Computed values

Formula; Case; Theory; Remark; Result
a free-standing (101) film of 12 cation layers cut from polar orthorhombic (Pca21) Hf0.5Zr0.5O2; polar axis c, Hf and Zr in alternate planes, with 1 × (OH⁻ added on the positive face and H⁺ added on the negative face) per 37 Å² cell; r²SCAN+rVV10; not checked against measurements; "layer-averaged bond length for cation layer 7 (layer 1 at the positive polar face) 2.140 angstrom; layer-averaged bond length for cation layer 8 (layer 1 at the positive polar face) 2.139 angstrom; layer-averaged bond length for cation layer 9 (layer 1 at the positive polar face) 2.140 angstrom; layer-averaged bond length for cation layer 10 (layer 1 at the positive polar face) 2.139 angstrom; layer-averaged bond length for cation layer 11 (layer 1 at the positive polar face) 2.134 angstrom; layer-averaged bond length for cation layer 12 (layer 1 at the positive polar face) 2.071 angstrom"
unsupported (011) nanosheet comprising 7 cationic layers of m-ZrO2 (P21/c); bare; r²SCAN+rVV10; not checked against measurements; mean cation–anion bond length in cation layer 7 (numbered from the higher-vacuum-level side) 2.078 angstrom
freestanding (111)-oriented film of R3-phase HfO2 (8 cation layers thick); indexed on a 5.1 × 5.1 × 5.1 Å cell, bare, faces named by its polarization as cut; r²SCAN+rVV10; "not checked against measurements; the film left that phase as it relaxed, and what it became depends on the search"; "layer-averaged bond length for cation layer 7 (layer 1 at the positive polar face) 2.117 angstrom; layer-averaged bond length for cation layer 8 (layer 1 at the positive polar face) 2.101 angstrom"